{"formula": "YSeO3F", "sg": "No. 11", "case": "-0.75% uniaxial strain along [100]", "xc": "HSE06", "calculated bandgap [eV]": 5.53}
{"formula": "Ca3BiBrCl2", "sg": "P4/mmm", "xc": "rVV10", "K_0 [GPa]": 33}
{"formula": "Ba2CdH6", "sg": "Fm-3m", "xc": "PBEsol+D3(BJ)", "elastic tensor component C44 [GPa]": 30.27, "ν_H": 0.224, "isotropic aggregate V_P [km/s]": 3.938, "transverse sound velocity v_t of the polycrystalline aggregate [km/s]": 2.347, "Debye temperature derived from elastic moduli [K]": 322.4}
{"formula": "ZnIn", "sg": "No. 141", "case": "on the lattice of InSn", "xc": "r²SCAN", "electronic density of states near the Fermi level (within about 0.2 eV) [states/eV per atom]": 0.455, "average electron speed at the Fermi level [10⁵ m/s]": 12.89, "Drude ħω_p (rms average over x, y and z) [eV]": 8.905, "in-plane Drude plasma frequency [eV]": 9.248, "c-axis Drude plasma frequency [eV]": 8.175, "⟨ρλ⟩ (orientational average) [10⁻¹⁶ Ω m²]": 8.463}
{"formula": "YRhPO", "sg": "P4/nmm", "xc": "rSCAN", "electronic density of states near the Fermi level (within about 0.2 eV) [states/eV per atom]": 0.488}
{"formula": "GaZn2Hf3", "sg": "No. 164", "xc": "PET-OMat-S (machine-learned potential)", "G_VRH [GPa]": 20.82, "VRH Young's modulus [GPa]": 58.78, "elastic tensor component C11 [GPa]": 172.2, "elastic tensor component C12 [GPa]": 91.27, "elastic tensor component C13 [GPa]": 70.29, "elastic tensor component C33 [GPa]": 191.9}
{"formula": "Hf2VW", "sg": "Fm-3m", "case": "on the lattice of Nb2VW", "xc": "r²SCAN", "electronic density of states near the Fermi level (within about 0.2 eV) [states/eV per atom]": 0.953, "average electron speed at the Fermi level [10⁵ m/s]": 4.614, "spin polarization ratio near the Fermi energy [%]": 4.64, "largest on-site spin moment [μB]": 2.248}
{"formula": "Zn3Hg2Be2Te7", "sg": "No. 160", "xc": "AM05", "remark": "doubtful: it includes the strain energy of another functional's geometry", "formation enthalpy [eV per atom]": -0.26}
{"formula": "ZnCdMg4O6", "sg": "No. 164", "xc": "AM05", "calculated bandgap [eV]": 2.23}
{"formula": "ZrTiPdIn", "sg": "P4mm", "xc": "GGA-PBEsol", "remark": "without LO-TO splitting", "highest optical phonon frequency at Γ [cm^-1]": 222}
{"formula": "GaNaAs", "sg": "No. 12", "xc": "LDA", "mean atomic volume [Å^3/atom]": 22.2}
{"formula": "MoPt2-type Pt2V", "case": "+2% biaxial strain in the (001) plane", "xc": "HSE06", "calculated bandgap [eV]": 0.00}
{"formula": "VNbY2O8", "sg": "No. 119", "xc": "r²SCAN", "isotropic average of the lattice thermal conductivity tensor at 300 K [W m-1 K-1]": 4.505, "300 K lattice thermal conductivity (LTC) transverse to the c axis [W m-1 K-1]": 4.098, "c-axis lattice thermal conductivity at 300 K [W m-1 K-1]": 5.318, "average lattice thermal conductivity of the isotopically pure crystal at 300 K [W m-1 K-1]": 4.507}
{"formula": "δ-WN", "sg": "P-6m2", "case": "+2% biaxial strain in the (10-10) plane, other dimensions held", "xc": "r²SCAN", "lowest Γ-point phonon frequency excluding acoustic modes (imaginary reported as negative) [cm^-1]": 409.0}
{"formula": "W2TiN3", "sg": "No. 8", "xc": "AM05", "remark": "doubtful: it includes the strain energy of another functional's geometry", "formation enthalpy [eV per atom]": -0.88}
{"formula": "AuRb4Br2Cl", "sg": "No. 10", "xc": "r²SCAN", "formation enthalpy [eV per atom]": -1.66}